Simulation summary

We ran RPBE//rev-vdW-DF2 on SiH$_3$CH$_3$ on Si-precovered (17.7 nm⁻²), Si-terminated Mo$_3$Si(110) (surface cell area 1.35 nm²) (remark: the same calculation in rev-vdW-DF2 missed its lab check on clean surfaces; the search may have missed a lower arrangement of the layer) and found that its binding energy to the surface (negative if bound) is 0.21 eV.

When an isolated Co adatom on Ti(0001) under 1.5% biaxial tensile strain is calculated with transition-state theory on PBEsol (remark: not checked against measurements; the adatom is metastable, as it's lower once it enters or rearranges the surface; functionals disagree on its spin; the prefactor is assumed, and may be tenfold off), the k$_{ex}$ per path, adatom ↔ surface atom (T = 25 °C) is 0.031 s⁻¹, the k$_{ex}$ per path, adatom ↔ surface atom (T = 100 °C) is 20 s⁻¹, the k$_{ex}$ per path, adatom ↔ surface atom (T = 250 °C) is 33000 s⁻¹ and the k$_{ex}$ per path, adatom ↔ surface atom (T = 400 °C) is 2e+06 s⁻¹.

When Al on Zr's site next to F on O's site in HfZrO4 (space group Pc) (polar orthorhombic phase, Hf and Zr in alternate (001) planes, charge -1, spin 1/2, on the O site with 1 Hf and 2 Zr at a mean 2.11 Å, about C1 symmetry, nucleus: Zr with 6 O at 2.08 to 2.44 Å and 1 F at 2.47 Å, with the most spin) is calculated with HSE (remark: hardly checked against measurements for such a metal; much of the isotropic part may be the PAW potential's error; the isotropic part is numerically unsure by about 3 MHz; the orbital term is left out, and may be large; the isotropic part lacks core polarization), the ⁹¹Zr Fermi contact term A$_{iso}$ is 61.2 MHz.

We ran r2SCAN+rVV10 with spin–orbit coupling on a freestanding β-phase ZrNCl monolayer with one Cl atom replaced by P (remark: such values missed their lab check) and found that its acceptor level (0/-) above E$_v$ is 1.82 eV, its acceptor level (0/-) below E$_c$ is 0.37 eV, its (0/-1) transition level referenced to vacuum is -5.13 eV, its double acceptor level (-/2-) above E$_v$ is 2.39 eV, its double acceptor level (-/2-) below E$_c$ is -0.20 eV and its (-1/-2) transition level referenced to vacuum is -4.56 eV.